Calculated properties

formula	symmetry	functional	theoretical least direct gap [eV]
FeTcF7	C2221	r2SCAN+U+rVV10	1.26
nickel zirconium oxide (Ni3ZrO5)	Cm	r2SCAN+U	3.61